Simulation summary

Task: estimate the r²SCAN result for BaScIn2O6 (space group R-3).
Answer: atomic volume 15 A^3/atom

Task: estimate the PBEsol result for Zr4HfTaMo2C8 (space group C2/m) (-2% biaxial strain in the (001) plane).
Answer: atomic volume 11 A^3/atom

Task: estimate the r²SCAN result for Fe14AlSn (space group Cmmm) (-2% biaxial strain in the (010) plane) (remark: doubtful).
Answer: atomic volume 12 A^3/atom

Task: estimate the PBEsol result for PtNi2CuCo4 (space group P4mm).
Answer: atomic volume 11 A^3/atom